Li4ZnP2 (R3m) was studied in r2SCAN, where its net magnetic moment equals 0.00 μB/atom.

Ta2N3 (P-4m2) was studied in PBEsol, where its net magnetic moment equals 0.00 μB/atom.

LiCrTeSe (R3m) was studied in r2SCAN+rVV10, where its net magnetic moment equals 0.00 μB/atom.

Within r2SCAN+rVV10, CuAuI2 (I-42d) is found to have a net magnetic moment of 0.00 μB/atom.

GaAl2N3 (P3m1) was studied in r2SCAN, where its net magnetic moment equals 0.00 μB/atom.

CdPo (Fm-3m) was studied in r2SCAN+rVV10, where its net magnetic moment equals 0.00 μB/atom.

Within r2SCAN, ScCoGa5 (P4/mmm) is found to have a net magnetic moment of 0.00 μB/atom.

LiSrP (P-6m2) was studied in HSE06, where its net magnetic moment equals 0.00 μB/atom.

Within r2SCAN, MnInAsSe (R3m) is found to have a net magnetic moment of 0.00 μB/atom.

Within r2SCAN, AlSnO(BO3) (Pnma) is found to have a net magnetic moment of 0.00 μB/atom.

SnSiO4 (I4_1/amd) was studied in r2SCAN, where its net magnetic moment equals 0.00 μB/atom.

LaPt2Ag3 (P6/mmm) was studied in r2SCAN, where its net magnetic moment equals 0.00 μB/atom.

AlPCl8 (F-43m) was studied in r2SCAN+D4, where its net magnetic moment equals 0.00 μB/atom.

Within r2SCAN, CsLiMgAs (P-3m1) is found to have a net magnetic moment of 0.00 μB/atom.

Within r2SCAN, VNi4P16 (C2/c) is found to have a net magnetic moment of 0.00 μB/atom.

Within r2SCAN, Ag2MgSe2 (P-3m1) is found to have a net magnetic moment of 0.00 μB/atom.

LaBiNb2O8 (C2) was studied in r2SCAN, where its net magnetic moment equals 0.00 μB/atom.

Li7Sn3 (P21/m) was studied in r2SCAN, where its net magnetic moment equals 0.00 μB/atom.

Li8Ba (P-3m1) was studied in r2SCAN, where its net magnetic moment equals 0.08 μB/atom.

TiAl3-type TaGa3 was studied in PBE, where its net magnetic moment equals 0.00 μB/atom.

MnBr3 (P-31m) was studied in r2SCAN+rVV10, where its net magnetic moment equals 1.00 μB/atom.

Within HSE06+D3, 3R-MoS2 (R3m) is found to have a net magnetic moment of 0.00 μB/atom.

Na3ReO2N2 (Fmm2) was studied in r2SCAN+rVV10, where its net magnetic moment equals 0.00 μB/atom.

Zr2PbC MAX phase was studied in r2SCAN, where its net magnetic moment equals 0.00 μB/atom.